First-principles data

AgCaAsS3 (P213) was studied in hybrid DFT (HSE06), where its calculated band-gap energy equals 3.6 eV.

Within DFT (r2SCAN), the (010) facet of Ba5P3 (Cmcm) (remark: on (010), C next to Ba, H to Ba and P) is found to have an energy barrier for dissociating gaseous CH4 on the surface (r²SCAN) of 0.83 eV and a transition-state (TS) energy for CH4 splitting at the r2SCAN level of 0.83 eV.